[ωB97X-D3(BJ)] gas-phase oxidative addition Rh(EtCp) + HBr → RhH(EtCp)Br: Hirshfeld charge at the Rh center of the product = 0.28 e